Crystal & Symmetry & System & Theory & Remark & Result \\
\hline
AgNaCdSiS4 & No. 82 & - & Hartree-Fock & - & isotropic shear modulus μ (Hill approximation) 16.88 GPa; Young's modulus E in the Hill approximation 44.73 GPa; elastic tensor component C11 60.86 GPa; elastic tensor component C12 39.68 GPa; elastic tensor component C13 30.11 GPa \\
PbS2 (lead(IV) sulfide) & No. 58 & - & r2SCAN50 & - & calculated energy gap 3.31 eV \\
H4PbNCl3 & No. 146 & +3.38% [1-100]/[0001] shear strain & DD-RSH-CAM & - & calculated minimum direct energy gap 4.796 eV \\
Au4Cu3 & I4/mmm & - & EAM (force field) & doubtful: it relaxed to a cell whose proportions differ from the given one's by over 8% & lowest optical phonon frequency at Γ (imaginary shown as negative) 45.87 1/cm \\